DFT results

1. Ca2Ir2In [Immm]: r2SCAN bulk modulus 90 GPa
2. benitoite (BaTiSi3O9): r2SCAN K/μ 1.95, longitudinal wave velocity 7.44 km/s, shear-wave speed c_s 4.10 km/s, average elastic wave velocity v_m 4.57 km/s, Debye temperature T_D 573 K, minimum lattice contribution to the thermal conductivity 1.5 W/m·K
3. Y2Ir4Ga3Al [P-4m2]: r2SCAN V/N 17.9 Å³ per atom
4. MnHf3Se8 [R-3m]: r2SCAN+rVV10 elastic constant C11 107 GPa, elastic constant C12 27.0 GPa, elastic constant C13 12.7 GPa, elastic constant C33 32.2 GPa, elastic constant C44 5.5 GPa, elastic constant C14 0.8 GPa
5. LaNiSi3 [I4mm]: r2SCAN Si 3p electron count per atom (filled states) 2.7, barycentre of the filled part of the Si 3p band referenced to the Fermi energy -3.96 eV
6. Rb3Nb2Br9 [P6_3/mmc]: r2SCAN+rVV10 Nb-site V_zz -9.67 ×10²¹ V/m², niobium electric field gradient (EFG) asymmetry parameter 0.02, Nb quadrupolar coupling constant C_Q (absolute value) 74.8 MHz, max. NQR freq. (Nb) 12.5 MHz
7. FeMoCl6 [P-31c]: r2SCAN+U+rVV10 theoretical energy gap 1.79 eV
8. HfZr2Co [Cmcm]: r2SCAN Hf 5d projected DOS at the Fermi level (states/eV per Hf atom) 0.83, Zr 4d projected DOS at the Fermi level (states/eV per Zr atom) 0.68, Co 3d projected DOS at the Fermi level (states/eV per Co atom) 0.39